- ScHfGe4 (Amm2): Ziman's formula (on r2SCAN's electron-phonon coupling, with PBEsol's spin-orbit correction) d ln ρ_e-ph/dT at T = 300 K (r2SCAN, SOC-corrected where applicable) 0.367 % per K
- CuSbSe (Pmn2_1): Ziman's formula (on r2SCAN's electron-phonon coupling, with PBEsol's spin-orbit correction) d ln ρ_e-ph/dT at T = 300 K (r2SCAN, SOC-corrected where applicable) 0.343 % per K
- Ta2V3Si (P63/mmc): Ziman's formula (on r2SCAN's electron-phonon coupling, with PBEsol's spin-orbit correction) d ln ρ_e-ph/dT at T = 300 K (r2SCAN, SOC-corrected where applicable) 0.377 % per K
- Ta2Si (I4/mcm): Ziman's formula (on r2SCAN's electron-phonon coupling, with PBEsol's spin-orbit correction) d ln ρ_e-ph/dT at T = 300 K (r2SCAN, SOC-corrected where applicable) 0.363 % per K
- YHf2N3 (P-3m1): Ziman's formula (on r2SCAN's electron-phonon coupling, with PBEsol's spin-orbit correction) d ln ρ_e-ph/dT at T = 300 K (r2SCAN, SOC-corrected where applicable) 0.435 % per K
- NiHf6Te2 (P-62m): Ziman's formula (on r2SCAN's electron-phonon coupling, with PBEsol's spin-orbit correction) d ln ρ_e-ph/dT at T = 300 K (r2SCAN, SOC-corrected where applicable) 0.352 % per K
- TaSc4N5 (Immm): Ziman's formula (on r2SCAN's electron-phonon coupling, with PBEsol's spin-orbit correction) d ln ρ_e-ph/dT at T = 300 K (r2SCAN, SOC-corrected where applicable) 0.392 % per K
- ReTi2 (P-3m1): Ziman's formula (on r2SCAN's electron-phonon coupling, with PBEsol's spin-orbit correction) d ln ρ_e-ph/dT at T = 300 K (r2SCAN, SOC-corrected where applicable) 0.379 % per K